Simulation summary

## TiSiGe [Pm]
LDA results
remark: doubtful: it includes the strain energy of another functional's geometry
energy of mixing from TiSi2 and TiGe2 in the Cmcm structure: 23.86 meV/atom